Calculated properties

Zn3Se2S (Cmc2_1) | SOGGA11 | energy of mixing from ZnS and ZnSe in the P63mc structure: 3.482 meV/atom